Computed values

DFT-r2SCAN run on antiperovskite Ti3TlN finished: Curie Weiss temperature = 35 K